Simulation summary

formula & symmetry & system & functional & surface energy σ [J/m^2] \\
\hline
monoclinic Nb2Se3 & No. 11 & (010) facet, 6.9 Å slab & PBE & 0.73 \\